Simulation summary

When Fe8Co3Pt2Ni3 (space group Amm2) is calculated with r²SCAN (remark: doubtful: it includes the strain energy of another functional's geometry), the formation energy is -0.1 eV per atom. When VCo3 (space group Pm-3m) is calculated with MACE-MPA-0 (machine-learned potential), the formation energy is -0.2 eV per atom. We ran BEEF-vdW on Ni4Ag3 (space group I4/mmm) and found that its formation energy is 0.2 eV per atom. We ran LDA on TaSiC2 (space group Pmm2) (remark: doubtful: it includes the strain energy of another functional's geometry) and found that its formation energy is 0.4 eV per atom. We ran PET-MAD-S 1.6 (machine-learned potential) on CsTlIn2ICl3 (space group Cm) and found that its formation energy is -1.2 eV per atom. When C6F4I2 (space group P21/c) is calculated with r2SCAN+D3(BJ)-ATM, the formation energy is -0.6 eV per atom. When Y2Ni4In3 (space group P-3m1) is calculated with PET-OMat-S (machine-learned potential), the formation energy is -0.3 eV per atom. When GdNiSn4Ge2 (space group R-3m) is calculated with GGA-PBEsol, the formation energy is -0.3 eV per atom.